At the r2SCAN level, a vanadium-for-Hf substitution in monoclinic HfO2 (space group P21/c) (N↑ − N↓ equivalent to 1 μB at q = 0 and 2 μB at q = -1) (remark: such values missed their lab check) shows a 0 K emission peak width (FWHM) for capture of a CBM electron by the 0 charge state of 0.57 eV.

At the HISS level, a Pd-for-Si substitution in alpha-quartz SiO2 (space group P3221) (spin-polarized, total moment 2 μB at charge state 0 and 1 μB at charge state -1, not the lowest-energy structure but a metastable one at charge state -1) (remark: the spin is unsure; a lower state was found; such values missed their lab check) shows a 0 K emission peak width (FWHM) for capture of a CBM electron by the 0 charge state of 0.58 eV and an emission linewidth at 0 K for hole capture by the -1 charge state of 0.58 eV.

According to r2SCAN, a N interstitial defect in diamond cubic Si (space group Fd-3m) (spin-polarized, total moment 1 μB at charge state 0 and 0 μB at charge state -1, not the lowest-energy structure but a metastable one at charge state -1) (remark: one charge would lose its carrier to a band; such values missed their lab check) has an emission linewidth at 0 K for hole capture by the -1 charge state of 0.13 eV.

According to DD-r2SCAN, a Be-for-C substitution in 4H-SiC (k configuration on the C sublattice, M(q = +3) = 1 μ_B, M(q = +2) = 0 μ_B) (remark: it has rearranged away from the named sites; a lower electronic state was found; such values missed their lab check) has a 0 K emission peak width (FWHM) for capture of a CBM electron by the +3 charge state of 0.41 eV.

According to DD-r2SCAN, a H–O defect pair (H_{i}–O_{i}) in beta-Si3N4 (space group P63/m) (spin-polarized, total moment 1 μB at charge state -2 and 0 μB at charge state -3, not the lowest-energy structure but a metastable one at charge state -2) (remark: one charge is never the lowest (negative U); the pair isn't bound at some charges; such values missed their lab check) has a 0 K emission peak width (FWHM) for capture of a CBM electron by the -2 charge state of 0.82 eV and an emission linewidth at 0 K for hole capture by the -3 charge state of 0.62 eV.

According to r2SCAN, N on Ga's site in wurtzite GaN (space group P63mc) (net spin 0 μB at charge +2 and 1 μB at charge +1, in a metastable form at charge +1) (remark: such values missed their lab check) has a 0 K emission peak width (FWHM) for capture of a CBM electron by the +2 charge state of 0.40 eV.